First-principles data

| compound | space group | method | GH [GPa] | aggregate Young's modulus Y (VRH) [GPa] | max. Γ phonon freq. (computed cell) [cm⁻¹] | Voigt-Reuss-Hill Poisson ratio ν_VRH | longitudinal sound velocity vl (polycrystalline) [km s⁻¹] | S-wave velocity of the polycrystalline material [km s⁻¹] |
|---|---|---|---|---|---|---|---|---|
| RbLiCuAs | #11 | PET-MAD-S 1.6 (machine-learned potential) | 12.19 | 31.62 | 368.8 | 0.297 | 3.341 | 1.796 |